{"formula": "B adatom on single-layer 1T-SnS₂", "xc": "r²SCAN+rVV10", "remark": "may depend on the cell and k-mesh", "adatom–S bond length (shortest) at the most stable site [Å]": 1.93, "adatom height at the lowest-energy site, relative to the outermost atom of the clean surface [Å]": -0.50, "q_Bader at the most stable adsorption site [e]": 1.06, "unsigned Hirshfeld spin moment of the adatom in its ground-state adsorption site [μ_B]": 0.00}